| compound | symmetry | system | functional | remark | density of states within about 0.2 eV of the Fermi level [states/eV per atom] |
|---|---|---|---|---|---|
| HfTi₂V₂N₅ (hafnium titanium vanadium nitride) | I4/mmm, no. 139 | (110) surface, 8.5 Å slab | r2SCAN meta-GGA | - | 0.517 |
| Ir₂PdSi₂ (iridium palladium silicide) | P4/mbm, no. 127 | (100) surface, 14.0 Å slab | HSEsol+SOC | - | 0.328 |
| HfTa₄Si₃ (hafnium tantalum silicide) | I4/mcm, no. 140 | (101) surface, 11.3 Å slab | HSE06 hybrid DFT | - | 0.425 |
| HfTi₂C₂ (hafnium titanium carbide) | R-3m, no. 166 | (11-20) surface, 4.7 Å slab | SOGGA | - | 0.793 |
| CaAuZn2 | - | (010) film, about 10 Å thick (on the ordered crystal's own axes), with Sr for the outermost Ca | r2SCAN meta-GGA | - | 0.580 |
| CaHfIr | P4/nmm | - | TM | - | 1.078 |
| MgSc2Pd4Sn | R-3m | (11-20) surface, 9.1 Å film | HSE06 hybrid DFT | - | 0.365 |
| TaAs2 | I4/mmm | (001) surface, 8.5 Å film | r2SCAN+SOC | - | 0.496 |
| Ca-Y-Ga compound Ca₂YGa₆ | P6/mmm, no. 191 | - | HSE12s | doubtful | 0.347 |
| YZnGa3 | - | (100) film, about 8 Å thick, with Al for the outermost Ga | DFT (PBEsol) | doubtful | 0.335 |
| Mg-Ag-Zn compound MgAg₃Zn₃ | P6₃/m, no. 176 | (10-10) surface, 13.0 Å slab | HSE06 hybrid DFT | - | 0.254 |
| Ir-Al compound IrAl₃ | Cmcm, no. 63 | (001) surface, 8.4 Å slab | r2SCAN meta-GGA | - | 0.365 |